First-principles data

crystal & case & method & remark & result \\
\hline
a-InGaZnO (In:Ga:Zn = 1:1:2) & O atom (neighbours Zn at 2.02 Å (which has 4 O), Zn at 2.05 Å (4 O), Zn at 2.07 Å (5 O), In at 2.11 Å (5 O); 2.41 Å from the defect) at an O vacancy with one H 4.0 Å away (charge 0; as H on metal; the missing O was bonded to 2 In and 2 Zn; the metals nearest to the vacant site are Ga at 1.8 Å, In at 2.0 Å, Zn at 2.1 Å, Zn at 2.8 Å and Zn at 3.3 Å) & DFT-r2SCAN & a learned potential made the glass; this form is never the stable one in HSE06 & net s spin on the atom (in its PAW sphere) 0.003 electrons; net p spin on the atom (in its PAW sphere) 0.050 electrons \\
Ga2O3 in the amorphous phase & Ga atom (neighbours O at 1.87, 1.88 and 1.90 Å; nearest metal Ga at 2.99 Å; 3.79 Å from the defect) with the most spin in its sphere at an O vacancy holding one H (charge 0; as H on metal; the missing O was bonded to 3 Ga; nearest metals Ga at 2.0 Å, Ga at 2.1 Å, Ga at 2.1 Å, Ga at 3.0 Å and Ga at 3.2 Å) & LAK on r2SCAN geometries & a learned potential made the glass; this form is never the stable one in HSE06 & net s spin on the atom (in its PAW sphere) 0.181 electrons; net p spin on the atom (in its PAW sphere) 0.127 electrons; net d spin on the atom (in its PAW sphere) 0.001 electrons \\
amorphous InGaZnO4 with a low mass density of 5.53 g cm⁻³ & H atom (neighbours Ga at 1.60 Å (which has 3 O), Zn at 1.87 Å (4 O), In at 2.44 Å (4 O); nearest O at 2.63 and 2.65 Å) at an O vacancy holding one H (charge 0; as H on metal; the missing O was bonded to 1 In, 1 Ga and 1 Zn; nearest metals Ga at 1.7 Å, Zn at 2.2 Å, In at 2.3 Å, Ga at 2.8 Å and Ga at 3.3 Å) & HSE06 on r2SCAN geometries & a learned potential made the glass; it may ionize in a larger cell; this form is never the stable one in HSE06 & net s spin on the atom (in its PAW sphere) 0.005 electrons \\
a-InGaZnO (In:Ga:Zn = 1:3:6) & O atom (neighbours Ga at 1.84 Å (which has 3 O), Zn at 1.94 Å (4 O), In at 2.08 Å (5 O); 2.92 Å from the defect) at an O vacancy holding one H (charge 0; as H on metal; the missing O was bonded to 2 Ga and 1 Zn; nearest metals Ga at 1.7 Å, Zn at 2.0 Å, Ga at 2.3 Å, Zn at 3.2 Å and Ga at 3.3 Å) & LAK on r2SCAN geometries & a learned potential made the glass; this form is never the stable one in HSE06 & net s spin on the atom (in its PAW sphere) 0.004 electrons; net p spin on the atom (in its PAW sphere) 0.088 electrons \\